Simulation summary

CoLa₆PdPt₂ (R3) by DFT (r2SCAN) -> electrons outside the atoms per formula unit 0.05
CrMnNi₆ (P4/mmm) by DFT (r2SCAN) -> net moment 1.11 μB per atom